HISS predicts that an As dangling bond (backed by one As, one Ga and one In) with added H near the interface of Al2O3 on As-terminated In0.5Ga0.5As(001) (0.9 Å deep in In0.5Ga0.5As, interface 1, top As-terminated In0.5Ga0.5As(001)/Al2O3 interface) (remark: one site in one model; a metastable level in HSE06; a lower structure may be missing; includes a wider rearrangement of the stack; the defect moves or rebonds away from this site; the same calculation in HSE06 missed its lab check) has a transition level above valence band of In0.5Ga0.5As (-1/-2) of 0.21 eV.